{"compound": "formation of solid molybdenum from MoF5(g) and 5/3 (CH3)2NNH2(g) with evolution of 5/3 CH3NCH2(g), 5/6 N2(g) and 5 HF(g)", "method": "CCSD(T) with measured sublimation enthalpies", "ΔH_rxn(298 K) [eV]": -1.13}
{"compound": "reaction 3/4 [AlH(CH3)2]2(g) + 1/2 [RhCl3]2(g) → Rh(s) + 3/2 Al(CH3)Cl2(g) + 3/2 CH4(g)", "method": "ωB97M-V with measured sublimation enthalpies", "remark": "this method missed its lab check", "ΔH_rxn(298 K) [eV]": -6.39}
{"compound": "the reaction Ru(acac)3(g) + 3/2 H2(g) → Ru(s) + 6 C2H4(g) + 3 CO2(g)", "system": "acac: acetylacetonate", "method": "ωB97M(2) with measured sublimation enthalpies", "remark": "the same calculation in ωB97M-V missed its lab check", "ΔH_rxn(298 K) [eV]": 2.34}
{"compound": "the reaction Ir(CH2CHCHCH2)Cp(g) + 5/4 NH3(g) → Ir(s) + 3/4 CpH(g) + CH2CHCHCH2(g) + 5/4 HCN(g) + 3/2 H2(g)", "method": "ωB97M-V with measured sublimation enthalpies", "remark": "this method missed its lab check", "ΔH_rxn(298 K) [eV]": 1.87}
{"compound": "reaction Ni(iPr-dad)2(g) + 3 Al(CH3)3(g) → NiAl3(s) + 6 CH3CCH(g) + 3/2 C2H2(g) + 4 HCN(g) + 14 H2(g)", "system": "iPr-dad: 1,4-diisopropyl-1,4-diazabutadiene", "method": "ωB97M-V with measured sublimation enthalpies and rev-vdW-DF2's formation energy of the solid", "remark": "this method missed its lab check", "ΔH_rxn(298 K) [eV]": 21.87}